First-principles data

HSE06 gives a substitutional Zr impurity at the Al site in sapphire (aluminum oxide) a nearest-neighbour Zr–O distance, charge state -2 of 2.07 Å and a Δr(Zr) from the lattice site, q = -2 of 0.23 Å.

HSE06 predicts that a substitutional Zr impurity at the Mg site in magnesium oxide (MgO) [Fm-3m, cubic] has a nearest-neighbour Zr–O distance, charge state +2 of 2.08 Å, a Δr(Zr) from the lattice site, q = +2 of 0.00 Å, a nearest-neighbour Zr–O distance, charge state +1 of 2.10 Å, a Δr(Zr) from the lattice site, q = +1 of 0.00 Å, a nearest-neighbour Zr–O distance, charge state 0 of 2.21 Å and a Δr(Zr) from the lattice site, q = 0 of 0.00 Å.

r2SCAN predicts that a substitutional Zr impurity at the Li site in ferroelectric lithium niobate (remark: this charge state isn't settled) has a nearest-neighbour Zr–O distance, charge state +2 of 2.02 Å and a Δr(Zr) from the lattice site, q = +2 of 0.08 Å.

DD-RSH-CAM predicts that Zr on Ge's site in rutile GeO2 [P42/mnm] has a nearest-neighbour Zr–O distance, charge state +1 of 1.92 Å, a Δr(Zr) from the lattice site, q = +1 of 0.29 Å, a nearest-neighbour Zr–O distance, charge state 0 of 2.03 Å and a Δr(Zr) from the lattice site, q = 0 of 0.01 Å.